Simulation summary

r2SCAN+rVV10 predicts that the ligand transfer F* + B(CH3)3 → CH3* + BF(CH3)2, which hands CH3 to a top Al atom (originally bonded to 4 F and 2 O) on a-AlOF (1.39 nm² cell) (remark: one site of one small amorphous model; the starting site has a lower form) has a length of the C–Al bond formed in the reaction, in the product geometry of 1.93 Å.